{"formula": "transition state in the aqueous oxidation of the Si-B bond of SiH2(OH)-BH3⁻ (a cluster model of boron-doped silicon) by H2O2 with HF", "case": "3 further explicit waters, etchant at 1 mol/L, its parts already together, one-step oxidation; at this point: Si-O forms, B-O forms, Si-B breaks, O-O breaks and H transfer", "xc": "B3LYP-D4/C-PCM", "Si-B distance (bond to the leaving group) [Å]": 2.087, "magnitude of the imaginary frequency [cm-1]": 594, "Si-O distance (forming bond) [Å]": 2.107, "angle between the forming bond and the bond to the leaving group [degrees]": 74}